Computed values

When a surface Si atom (bonded to 4 O; 2.3 Å below the adsorbate-free surface's top heavy atom) beside intact adsorbed TaCl5 on dehydrated a-SiO2 (strained, exposed Si sites, 1.4 free OH nm⁻²) (coverage 0.69 per nm²) is calculated with r2SCAN on r2SCAN+rVV10 geometries (remark: one small patch, and a learned potential made the glass; the surface is metastable, as it has a lower form; at best metastable, as a reacted form is lower; a bond of the surface opens), the initial-state Bader charge of Si (no core hole) is 3.20 e and the Bader charge on Si in the core-hole state, including the charge of the hole is 3.38 e.